DFT results

rev-vdW-DF2 predicts that Ir–ring bond cleavage in Ir(cyclo[CCHCHCHCH])(CO)₂* yielding Ir(CO)₂* and cyclo[CCHCHCHCH]* on an Al/Ir-terminated IrAl(110) slab (remark: this method missed its lab check) has an activation barrier from the adsorbed reactant of 1.02 eV.
r2SCAN+rVV10 predicts that the reaction Si-CH3 + HF → Si-F + CH4 of one molecule with one Si-CH3 bond in amorphous porous organosilicate (SiCOH) with a 2:3 molar ratio of methyl groups to silicon (Si₂₇C₁₈O₄₅H₅₄ structural model) (at one 1.84 Å bond picked for a low transition state, with the attacked Si bonded to O at 1.62, O at 1.62, O at 1.63 and C at 1.84 Å, and the leaving C to H at 1.09, H at 1.10, H at 1.10 and Si at 1.84 Å at angles of 110°, 111° and 111° to the bond, at the transition state) (remark: the glass is a bond-switching model) has a Bader charge of the attacked Si of 3.19 e, a Bader charge of the leaving C of -0.68 e, a Bader charge of the molecule's F of -0.80 e and a Bader charge of the transferred H of 0.40 e.
HSE06 hybrid DFT predicts that an H atom in an interstitial position near the boundary between orthorhombic Hf₀.₅Zr₀.₅O₂(100) and amorphous SiO₂ (2.7 Å deep in the amorphous SiO₂ measured from interface #2, number of bonds: 1 to O for charge +1 e, 1 to Si and 1 to Zr for charge -1 e) (remark: one site in one model; its depth differs with its charge) has a net spin moment (charge state -1) of 0.00 μB, a length of the H atom's shortest bond, to Si (charge state -1) of 1.623 Å and an intrinsic atomic orbital (IAO) charge of the H atom (charge state -1) of -0.28 e.
rev-vdW-DF2//PBE0-D3(BJ) predicts that the gas-phase reaction Ru3F15 → 3 RuF5 (remark: not checked against measurements; a ground state's spin is unsure) has a dissociation enthalpy at 298 K of 283.5 kJ/mol.
PBEsol ΔSCF on r2SCAN geometries predicts that Be-site B in wurtzite beryllium oxide [P6₃mc] (charge +1, atom: O with 1 B at 1.51 Å and 3 Be at 1.73 Å, 1.5 Å from the defect) (remark: such values missed their lab check) has a core-level O 1s binding-energy shift (relative to the perfect crystal) of 1.52 eV.
transition-state theory on rev-vdW-DF2//r2SCAN+rVV10 gives the reaction [C6H13S]* + HfCl4 → Cl* + [C6H13S]HfCl3 at a full inhibitor layer of hexanethiol (bound by HexSH → C6H13S* + ½ H2; 6.1 per nm²), less one molecule per cell, on bare Cu(111) (1.48 nm² cell, gas at 10 Pa) (remark: not checked against measurements; from a constrained structure, not a true saddle; the products lie above the transition state; the top may be a constrained point on the way into the layer; with estimated vibrations) a log10 of the net rate per site in s⁻¹, ignoring competing reactions (150 °C) of -12.1, a log10 of the net rate per site in s⁻¹, ignoring competing reactions (250 °C) of -9.9 and a log10 of the net rate per site in s⁻¹, ignoring competing reactions (350 °C) of -8.4.
r2SCAN+rVV10 gives the band of the symmetric C-H stretch of CH3 bonded to Si (one mode per cell) at the reacting site after the step SiH3CH3(g) → SiH2CH3* + H* (at an adatom and the nearest rest atom (bare Si and bare Si)) on clean Si(111)-2×2 with adatoms (lateral cell size 1.5 nm²) (remark: the product may have lower forms) a harmonic wavenumber of 3018 cm-1, an anharmonic wavenumber (Morse estimate) of 2890 cm-1 and a harmonic wavenumber with D in place of H of 2166 cm-1.
r2SCAN meta-GGA gives an In atom (bonded to 5 O; 2.74 Å from the defect) at interstitial H (charge +1; as a hydroxyl; nearest metals Zn at 2.5 Å, In at 2.7 Å, Ga at 3.2 Å, Ga at 3.4 Å and Zn at 3.5 Å) in InGaZnO₄ in a low-density amorphous state at 5.24 g/cm³ (remark: not checked against measurements; a learned potential made the glass; without the cell's charged background, about 0.2 eV higher per unit of positive charge; with the core hole its sign may differ) an initial-state In 1s binding-energy shift (relative to its element's mean in the defect-free film) of 0.31 eV and an initial-state In 1s binding-energy shift (relative to the same atom without the defect) of 0.17 eV.
HSE06 ΔSCF gives an In atom (bonded to 4 O at 2.06 to 2.20 Å and 1 N at 2.20 Å; bonded to the added N; 3.1 Å into the amorphous In3GaZn2O8 from the interface) at N on O's site with added H (charge 0; 2.4 Å into the amorphous In3GaZn2O8 from the interface) in a stack of amorphous In₃GaZn₂O₈ capped with amorphous HfO₂ (remark: atoms' shifts narrowly missed their lab check; one small model of the interface; a lower structure may be missing) a core-level In 3d binding-energy shift (relative to the mean line inside the amorphous In3GaZn2O8 without the defect) of -0.41 eV.
DFT-LDA predicts that Be-doped rock-salt MgO (1 Be replacing Mg in 16 formula units) ((111) film clamped to the lattice of VN, space group Cm, pseudocubic axes a ≤ b ≤ c) (remark: not checked against measurements; includes local shifts around the defects) has a mean polar displacement of Mg along a of 0.013 Å, a mean polar displacement of Mg along b of 0.013 Å, a mean polar displacement of Mg along c of 0.013 Å and an ionic polarization from formal charges of 9.3 μC/cm².
optB88-vdW//rev-vdW-DF2 gives the reaction Mo(PhMe)2(g) + 14 H2O2(g) → Mo(s) + 14 CO2(g) + 22 H2(g) (remark: this method missed its lab check, putting depositions too far uphill) an electronic reaction energy of -36.38 eV, a reaction free energy with each gas at 1 bar (200 °C) of -52.33 eV, a reaction free energy with each gas at 1 bar (300 °C) of -54.80 eV and a reaction free energy with each gas at 1 bar (400 °C) of -57.29 eV.
r2SCAN molecular dynamics predicts that a recoiling Si atom in SiGe [F-43m] (bonded to 4 Ge, 144-atom cell at 0 K, kicked about 3° off [100], 53° from pointing at a bonded neighbour, on a line that passes 1.8 Å from the Ge atom 4.2 Å ahead) has a farthest excursion of the struck atom (after a recoil of 20.6 eV) of 6.80 Å.
r2SCAN meta-GGA gives an ordered alloy with Y substituting for 1 of 6 Al atoms in aluminum nitride [P6₃mc] (wurtzite phase, neutral Al₅YN₆ cell with P31m symmetry, under uniaxial tensile stress in the [0001] direction) a shortest Al-N distance (among the unstrained crystal's neighbours, at the highest stress) of 1.87 Å, a longest Al-N distance (among the unstrained crystal's neighbours, at the highest stress) of 2.26 Å, a shortest Y-N distance (among the unstrained crystal's neighbours, at the highest stress) of 2.23 Å and a longest Y-N distance (among the unstrained crystal's neighbours, at the highest stress) of 2.44 Å.
HSE06 on r2SCAN geometries gives the metal atom (of those within 4 Å) whose 1s level changes most at an O vacancy (charge +2) in In-Ga-Zn oxide (amorphous, 5:1:6 metal atomic ratio) (remark: such values missed their lab check, which had only other elements; a learned potential made the glass; some sites aren't minima in HSE06; some sites include a lasting rearrangement of the glass) a size of the quadrupole coupling C_Q of ¹¹⁵In (mean over 8 sites where that is In) of 347 MHz, a size of the quadrupole coupling C_Q of ¹¹⁵In (lowest of 8 sites where that is In) of 184 MHz, a size of the quadrupole coupling C_Q of ¹¹⁵In (highest of 8 sites where that is In) of 626 MHz, a scatter (1σ) of the size of the quadrupole coupling C_Q of ¹¹⁵In (over 8 sites where that is In) of 151 MHz, a size of the quadrupole coupling C_Q of ¹¹⁵In (mean over the 4 sites where it's bonded to 4 O) of 436 MHz and a size of the quadrupole coupling C_Q of ¹¹⁵In (mean over the 3 sites where it's bonded to 5 O) of 256 MHz.
HSE06 hybrid DFT gives N on O's site in β-Ga2O3 [C2/m] (charge 0, spin 1/2, on the O site with 3 Ga at a mean 1.87 Å, about Cs symmetry, nucleus: Ga with 6 O at 1.94 to 2.09 Å, 3.47 Å from the atom with the most spin) (remark: the isotropic part lacks core polarization) an isotropic ⁶⁹Ga hyperfine coupling a of -4.82 MHz and an axial ⁶⁹Ga hyperfine coupling b (A∥ = a + 2b) of 0.37 MHz.
r2SCAN+rVV10 predicts that a freestanding (112)-oriented tetragonal Hf₀.₅Zr₀.₅O₂ (P42/nmc) thin film with a thickness of 10 cation layers (orientation given in the axes of a 3.6 × 3.6 × 5.2 Å cell, Hf planes alternating with Zr planes, both faces clean) (remark: not checked against measurements; it may have no barrier to the lower form; only metastable) has a mean bond length in cation layer 1 (counted from the surface, mean of both faces) of 2.076 Å, a mean bond length in cation layer 2 (counted from the surface, mean of both faces) of 2.100 Å, a mean bond length in cation layer 3 (counted from the surface, mean of both faces) of 2.142 Å, a mean bond length in cation layer 4 (counted from the surface, mean of both faces) of 2.135 Å and a mean bond length in cation layer 5 (counted from the surface, mean of both faces) of 2.143 Å.
r2SCAN+rVV10 gives polar orthorhombic Hf₀.₅Zr₀.₅O₂ (space group Pca2_1) with 12.5% of the cations replaced by V and 6.25% of the anions replaced by N (fully relaxed, one Hf₁₄Zr₁₄V₄O₆₀N₄ SQS, uniform shift-across (SA) switching path through Pbcm, O passing through the cation planes) (remark: not checked against measurements) a switching barrier of 179.9 meV per formula unit, an energy of the reversed state relative to the start, with the dopants left in place of 86.5 meV per formula unit and a spontaneous polarization (half the charge switched along c) of 79.8 μC/cm².
r2SCAN+rVV10 predicts that an isolated slab with 6 metal-atom layers built from bulk P21/c HfO₂ in the (010) orientation (2 H₂O adsorbed on each surface per 26 Å² cell) (remark: not checked against measurements) has an effective coordination number in cation layer 1 (counted from the surface, mean of both faces) of 6.9, an effective coordination number in cation layer 2 (counted from the surface, mean of both faces) of 6.8 and an effective coordination number in cation layer 3 (counted from the surface, mean of both faces) of 6.8.
r2SCAN+rVV10 gives Zn+Hf co-substituted rocksalt GaN (cation-site fractions: 12.5% Zn, 12.5% Hf) (relaxed lattice parameters and positions (zero stress), one Ga₃₆Zn₆Hf₆N₄₈ SQS, no configurational averaging) an effective coordination number of Ga of 5.9, a mean bond length of Ga of 2.115 Å, an effective coordination number of Hf of 5.9, a mean bond length of Hf of 2.173 Å, an effective coordination number of Zn of 5.8 and a mean bond length of Zn of 2.198 Å.
scalar-relativistic CCSD(T) gives a neutral Nb atom interacting with a neutral La atom in vacuum (head-on approach along the lowest potential curve found, at the stated c.m. energy) (remark: not checked against measurements; less sure, as one determinant describes the pair poorly) a distance of closest approach (at 1 eV) of 1.884 Å and a distance of closest approach (at 3 eV) of 1.818 Å.
transition-state theory with Eckart tunneling on r2SCAN-D4//ωB97X-D3(BJ) predicts that the gas-phase reaction RuCp2 + SiF(OSiH3)3 → RuCpF + Si(OSiH3)3(cyclo[CHCHCHCHCH]) (second reactant: a molecular model of a fluoride; surface modeled: silica) (remark: not checked against measurements; in ωB97M-V at 300 °C it's limited by the products' separation, so only an upper bound) has a log10 of the rate constant in cm³ molecule⁻¹ s⁻¹ (100 °C, high-pressure limit) of -58.1, a log10 of the rate constant in cm³ molecule⁻¹ s⁻¹ (200 °C, high-pressure limit) of -47.3, a log10 of the rate constant in cm³ molecule⁻¹ s⁻¹ (300 °C, high-pressure limit) of -40.3 and a log10 of the rate constant in cm³ molecule⁻¹ s⁻¹ (400 °C, high-pressure limit) of -35.4.
r2SCAN with semicore states gives an O atom (bonded to 2 In and 2 Zn at 1.97 to 2.18 Å) (the lower in coupling of 2 such) in amorphous In-Zn oxide (In:Zn = 1:3) (defect-free, quenched sample 3) (remark: such values missed their lab check; a learned potential made the glass) a quadrupole coupling C_Q of ¹⁷O of -1.59 MHz.
RPBE//r2SCAN+rVV10 predicts that the etch step (*O)3SiF + HF(g) + H2O(g) → (*O)2SiF2 + *OH + H2O(g) (HF breaking the Si-O back bond, with H2O as the proton's relay) on α-cristobalite SiO2(101) with 4.9 single silanols per nm² (1.63 nm² cell) (remark: not checked against measurements) has a co-adsorption energy of both molecules before reaction (negative if bound) of -0.76 eV, a reaction energy (from the separated reactants to the separated products) of 0.45 eV, a reaction energy (from the separated reactants to the separated products, at the best site found) of -0.06 eV and a reaction energy (from the separated reactants to the adsorbed products, before desorption) of 0.31 eV.
a collision-limit estimate on PBE0-D3(BJ) predicts that the gas-phase reaction BMe2(OPh) → BMe2 + OPh (remark: not checked against measurements) has a log10 of an upper bound on the high-pressure rate constant in s⁻¹ (200 °C) of -32.9, a log10 of an upper bound on the high-pressure rate constant in s⁻¹ (300 °C) of -23.7 and a log10 of an upper bound on the high-pressure rate constant in s⁻¹ (400 °C) of -17.2.
a collision-limit estimate on ωB97M(2)//PBE0-D3(BJ) predicts that the gas-phase reaction SiPh(OMe)3 → Si(OMe)3 + Ph (remark: not checked against measurements) has a log10 of an upper bound on the high-pressure rate constant in s⁻¹ (200 °C) of -30.5, a log10 of an upper bound on the high-pressure rate constant in s⁻¹ (300 °C) of -21.7 and a log10 of an upper bound on the high-pressure rate constant in s⁻¹ (400 °C) of -15.5.
HSE06 on r2SCAN geometries gives an In atom (neighbours O at 2.10, 2.18, 2.18, 2.20, 2.29 and 2.39 Å; nearest metal In at 3.20 Å; 5.14 Å from the defect) at an O vacancy (charge +1; the missing O was bonded to 3 In and 1 Zn; nearest metals In at 1.9 Å, Zn at 2.2 Å, In at 2.3 Å, In at 2.4 Å and Ga at 3.3 Å) in In-Ga-Zn oxide (amorphous, 2:1:1 metal atomic ratio) (remark: a learned potential made the glass; this form is never the stable one in HSE06) a net s spin on the atom (in its PAW sphere) of 0.002 electrons, a net p spin on the atom (in its PAW sphere) of 0.000 electrons and a net d spin on the atom (in its PAW sphere) of 0.000 electrons.
optB88-vdW//r2SCAN+rVV10 gives the reaction C4H10O3P* + H2O → BuPO3H2 + OH* at a full inhibitor layer of butylphosphonic acid (bound by BuPO3H2 + OH* → PC4H10O3* + H2O; 4.5 per nm²) on hydroxylated monoclinic ZrO₂(1̄11) with 4.5 bridging OH nm⁻² (lateral cell area: 1.33 nm²) (remark: r2SCAN+rVV10 missed its lab check on layers' densities and losses; the reference surface relaxed to a lower form) a reaction energy (from the separated reactants to the adsorbed products) of 0.33 eV.
HSE06-D3//r2SCAN+rVV10 predicts that SiH2(NMe2)2 adsorbed on bare Ge(100), with buckled dimers (p(2×2)) (coverage 0.78 per nm², intact) (remark: the same calculation in r2SCAN+rVV10 missed its lab check) has an adsorption energy (negative if bound) of -1.65 eV.
rev-vdW-DF2//r2SCAN+rVV10 predicts that HCl adsorbed on fluorinated bixbyite In2O3(111), with 10.1 F per nm² (coverage 0.56 per nm², intact) (remark: not checked against measurements; one of several forms of this termination; at best metastable, as a reacted form is lower in r2SCAN+rVV10) has an adsorption energy (negative if bound) of -0.37 eV.
r2SCAN+rVV10 predicts that SiH₂Cl₂ adsorbed on Co(0001) precovered with 1 ML H in fcc hollows (molecular adsorption, coverage 1.19 nm⁻²) has a deformation energy of the surface of 0.00 eV, a deformation energy of the adsorbate of 0.00 eV, an interaction energy of the deformed adsorbate and surface of -0.36 eV, a nonlocal dispersion term of the adsorption energy of -0.27 eV, a zero-point energy change on adsorption of 0.01 eV and a highest harmonic wavenumber of the adsorbate of 2276 cm-1.
transition-state theory on rev-vdW-DF2//r2SCAN+rVV10 (no better than guessing on published processes) predicts that the initial uptake of bis(cyclopentadienyl)ruthenium after the inhibitor acetylacetone (enol) (100 Pa; a layer with a one-molecule gap in each cell wherever it stays) on bare Cu(111) versus methylated amorphous SiO2 (a model of SiOCH), with 2.8 Si-CH3 and 1.4 OH per nm² (precursor at 10 Pa) (remark: this method missed its lab check on sticking probabilities; first steps on ideal surfaces, not a film's selectivity; one patch of a glass that a learned potential made; the slab may have a lower form; this approach missed its lab check on selectivity; uptake on Cu(111) is rough; uptake on SiOCH may be too low) has a log10 of the uptake rate on Cu(111) over that on SiOCH (150 °C) of 14.1, a log10 of the uptake rate on Cu(111) over that on SiOCH (250 °C) of 10.6 and a log10 of the uptake rate on Cu(111) over that on SiOCH (350 °C) of 8.5.
r2SCAN meta-GGA predicts that a free-standing 0.43 nm thick (111) film of RuAl [Pm-3m] (5 atomic layers, both faces Al-terminated) (remark: this method missed its lab check on elements' work functions; magnetic here, unlike the bulk, perhaps spuriously) has a work function of 4.61 eV.